{"compound": "amorphous Ge24Se65Te11", "method": "r2SCAN+rVV10", "remark": "a learned potential made the glass", "mass density ρm [g/cm3]": 4.344, "elastic modulus [GPa]": 13.899, "CN_avg": 2.510, "bond length (mean) [Å]": 2.416, "energy of formation from the elements [eV per atom]": -0.129}
{"compound": "amorphous Ti51Ba30Ge11Si8 oxide", "method": "r2SCAN with HSE06's shift", "remark": "a learned potential made the glass", "calculated optical band gap Eg from the Tauc plot [eV]": 4.431, "optical constant n at 633 nm": 1.982}
{"compound": "amorphous Al–Hf–Si–Zr–O–N (19.1 at.% Al, 16.7 at.% Hf, 2 at.% Si, 2 at.% Zr, 40.3 at.% O and 19.9 at.% N)", "method": "r2SCAN+rVV10", "remark": "a learned potential made the glass", "vibrational specific heat (harmonic, T = 100 K) [J/g·K]": 0.134, "vibrational specific heat (harmonic, T = 150 K) [J/g·K]": 0.212, "vibrational specific heat (harmonic, T = 200 K) [J/g·K]": 0.278, "vibrational specific heat (harmonic, T = 250 K) [J/g·K]": 0.331, "vibrational specific heat (harmonic, T = 300 K) [J/g·K]": 0.372, "vibrational specific heat (harmonic, T = 400 K) [J/g·K]": 0.427}
{"compound": "amorphous Al–Hf–O–N (24.4 at.% Al, 14.9 at.% Hf, 49.2 at.% O and 11.5 at.% N)", "method": "r2SCAN+rVV10", "remark": "a learned potential made the glass; this method failed its lab check; its conductivities tend to be low", "κAF at 300 K [W m-1 K-1]": 0.904, "thermal diffusivity a (T = 300 K) [mm²/s]": 0.369}
{"compound": "amorphous Si₂₃.₃B₁₂O₆₄.₇", "method": "r2SCAN+rVV10", "remark": "a learned potential made the glass", "mean Born effective charge of boron [e]": 2.25, "mean Born effective charge of oxygen [e]": -1.57, "mean Born effective charge of silicon [e]": 3.23}
{"compound": "amorphous Al76Ti24 oxide", "method": "r2SCAN+rVV10", "remark": "a learned potential made the glass", "Cahill-Pohl minimum thermal conductivity at 300 K [W m-1 K-1]": 1.4, "high-T Cahill-Watson-Pohl minimum thermal conductivity [W m-1 K-1]": 1.8, "longitudinal acoustic velocity [km/s]": 7.58, "shear wave velocity [km/s]": 4.09}
{"compound": "amorphous Si–Y–Mg–O–N (32.1 at.% Si, 5.6 at.% Y, 2.4 at.% Mg, 30 at.% O and 30 at.% N)", "method": "r2SCAN+rVV10", "remark": "a learned potential made the glass", "electronic dielectric constant": 3.40, "relative permittivity εr (static)": 8.98}
{"compound": "amorphous Si₁₁.₃Ti₂.₃Te₁₉.₇O₆₆.₇", "method": "r2SCAN+rVV10", "remark": "a learned potential made the glass", "Cahill-Pohl minimum thermal conductivity at 300 K [W m-1 K-1]": 0.70, "high-T Cahill-Watson-Pohl minimum thermal conductivity [W m-1 K-1]": 0.74, "longitudinal acoustic velocity [km/s]": 3.72, "shear wave velocity [km/s]": 2.18}
{"compound": "amorphous SiO2", "system": "O vacancy, mean over sites", "method": "HSE06 hybrid DFT", "remark": "this method missed its lab check; a learned potential made the glass; HSE06 spreads holes too much in silica", "vertical (Franck–Condon) -2 → -1 transition level above the VBM [eV]": 5.07, "vertical charge transition level below the CBM, charge -2 to -1 [eV]": 2.43}
{"compound": "amorphous Sn₂₃.₃Si₁₀O₆₆.₇", "method": "r2SCAN+rVV10", "remark": "a learned potential made the glass", "dens. [g/cm3]": 5.28}
{"compound": "amorphous Al₂HfO₅", "system": "substitutional Mg on the Al site (Mg(Al))", "method": "HSE06 hybrid DFT", "remark": "this method failed its lab check; a learned potential made the glass", "SD of the (0/-1) level above EV over sites [eV]": 0.15}
{"compound": "amorphous Si–Mg–O–N (29.6 at.% Si, 11.5 at.% Mg, 35.3 at.% O and 23.6 at.% N)", "method": "r2SCAN+rVV10", "remark": "a learned potential made the glass", "dens. [g/cm3]": 2.82}